interstitial H in amorphous InGaZnO4 (cooled at 3 K/ps), charge -1, as a hydroxyl whose O is bonded to Ga at 1.86 Å, Zn at 1.95 Å, with the next O 1.67 Å from H
functional: r²SCAN
remark: a learned potential made the glass; this method's wavenumbers just missed their lab check
calculated harmonic O-H stretch frequency: 3107 1/cm
r(O–H): 0.993 Å
q_Bader(H): 0.62 e